{"compound": "reaction Ru(cod)(CO)3* + O* → Ru(cyclo[CCH2CH2CHCHCH2CH2CH])(CO)3* + OH* on Ru(0001)", "system": "cod: 1,5-cyclooctadiene", "method": "rev-vdW-DF2", "remark": "this method missed its lab check; a ligand is bound by another atom than usual; only an estimate, as no saddle converged", "activation barrier from the separately adsorbed reactants [eV]": 1.99}
{"compound": "the reaction MoO2(CH3)Cl* + H* → MoO2Cl* + CH4* on Mo(110)", "method": "rev-vdW-DF2", "remark": "this method missed its lab check; the saddle is only one stage's, and another may be higher; DFT didn't follow the whole path", "activation barrier from the separately adsorbed reactants [eV]": 0.97}